Calculated properties

Compound	Symmetry	experiment	Method	Calculated energy band gap [eV]
ruthenium oxide	No. 205	RuO2 (phase not stated): band gap 0 eV (metallic, no gap)	HSE03	0.00